r2SCAN predicts that cadmium pyroantimonate [Imma] has a magnetic moment per atom of 0.00 μB/atom.
r²SCAN, for its lowest face gives Y2ZrN3 [P-3m1] a surface energy of 1.27 J/m² and a work function Φ of 1.74 eV.
PBEsol gives Y2AuGe [Amm2] a shear modulus G of 47 GPa and a Young's modulus of 120 GPa.
r2SCAN predicts that a He interstitial in Zr2Ni7 [C2/m] has a binding energy of a single interstitial He atom of -3.38 eV, a relaxation volume of one He interstitial of 6.0 Å³ and a net spin moment change of the simulation cell after inserting one helium atom of 0.00 μ_B.
r²SCAN+U predicts that Y3CoO6 [Cmc21] has an incompressibility of 142 GPa.
r2SCAN predicts that a Cu3Au-type La3In(111) slab (remark: on (111), with the saddle 0.57 eV below the gas) has a DFT-r2SCAN reaction barrier for H2O dissociation starting from the free molecule and clean surface of 0.00 eV.
r2SCAN gives HfNbN2 [P4/mmm] a magnetic moment per atom of 0.00 μB/atom.
r²SCAN+U gives Li4MnW3O12 [P1] a heat of formation of -2.27 eV per atom.
HSE06, as a correction to r²SCAN+rVV10 gives the (11-20) surface of CdIn4Sb4Se [R3m] an ionisation potential at the HSE06 level of 4.75 eV and an electron affinity χ of the lowest-energy surface calculated with HSE06 of 4.27 eV.
LDA predicts that a C40 chromium disilicide(10-11) slab (without spin polarization) (remark: may be polar) has a specific surface energy of 2.55 J/m².
HSE06 gives Ga2BiP [I-42d] a calculated minimum direct band gap of 0.44 eV.
r²SCAN+rVV10 predicts that MoAl12 [Im-3] has a heat of formation of -0.10 eV per atom.
r²SCAN+rVV10 predicts that Rb2Pd2Hg [R-3m] (remark: the magnetic order is undecided) has a magnetic moment per atom of 0.03 μB/atom.
r²SCAN+rVV10 predicts that KAsBr4 [C2/c] has a shear modulus G of 7 GPa and a Young's modulus of 18 GPa.
r2SCAN gives a Cu3Te2(001) slab [P4mm] a specific surface energy of 0.19 J/m².
DD-r²SCANH with spin-orbit coupling gives Ag2HgSiTeSe3 [P1] a DD-r²SCANH direct–fundamental gap difference E_g,dir − E_g of 0.00 eV.
r2SCAN gives ordered In0.5Al0.5P [P-4m2] an incompressibility of 79 GPa.
r2SCAN gives MoAl4 [Cm] a mean energy for a set of vacant lattice sites of 1.77 eV.
r²SCAN+rVV10 predicts that Te2SO7 [Pmn21] has a shear modulus G of 22 GPa and a Young's modulus of 56 GPa.
r2SCAN gives the (001) surface of Ag2HgSiO4 [I-4] a specific surface energy of 0.33 J/m².
r2SCAN predicts that Zn8PdSc15O32 [C2/m] has a heat of formation of -3.03 eV per atom.
r2SCAN gives Nb3V2Ge3 [P63/mcm] a calculated VBM–CBM gap of 0.00 eV.
r2SCAN gives an ordered Mg0.2Zn0.8S(10-10) slab [P3m1] a specific surface energy of 0.52 J/m².
r2SCAN gives A15 Ta3Sb a magnetic moment per atom of 0.00 μB/atom.